First-principles data

Task: estimate the r2SCAN+rVV10 result for Cs2Te5 in C2/m.
Answer: mean time between polar phonon emissions by a hot electron 16.0 fs, hot-electron cooling rate −dE/dt from polar LO-phonon emission 0.368 eV/ps, m_e* (hot electrons) 0.310 m_e, hot-hole polar optical phonon emission time 20.5 fs, hot-hole cooling rate due to polar phonons 0.270 eV/ps and hot-hole mass 0.480 m_e